Computed values

crystal  space group  system  lab value  theory  remark  result
Zn<sub>2</sub>SrSb<sub>2</sub>O<sub>8</sub>  P-3, trigonal  -  -  HSE  -  crystallographic density D<sub>x</sub> 4.342 g/cm3; mean nearest-neighbour distance 1.926 Å; cell length a 5.667 Å; lattice parameter c 8.111 Å; average distance d<sub>avg</sub> from Zn to the 4 nearest atoms 1.956 Å
Te<sub>4</sub>O<sub>9</sub>  R-3, rhombohedral  Br substituting for Te (6-fold site), substituted fraction x = 1/8  -  rev-vdW-DF2  -  total magnetic moment per cell 0.991 μB; maximum spin magnetic moment on a single atom 0.135 μB
Sr2Ni3RuGe4  C222  -  -  GGA-PBEsol  doubtful: it relaxed to a cell whose proportions differ from the given one's by over 8%  V/N 18 Å^3/atom
V2Ru  -  (0001) film, about 13 Å thick ({111} on the underlying cubic axes), with Nb for the outermost V  -  LDA  -  electron work function 3.2 eV
cubic NaO<sub>3</sub>Cl  -  -  formation enthalpy = -0.74152 eV/atom (298.15 K)  GGA-PBEsol  -  ΔE<sub>f</sub> -0.8 eV/atom
BiAs3  R-3m  (0001) surface, 7.3 Å film  -  r²SCAN  -  E<sub>vac</sub> − E<sub>VBM</sub> 4.4 eV
Au<sub>3</sub>BaSi  I4mm, tetragonal  -  -  GGA-PBEsol  -  electronic density of states near the Fermi level (within about 0.4 eV) 0.418 states/eV per atom
B-Nb<sub>2</sub>O<sub>5</sub>  -  Er substituting for Nb, substituted fraction x = 1/8  -  GGA-PBEsol  -  total magnetic moment per cell 5 μB; maximum spin magnetic moment on a single atom 3.102 μB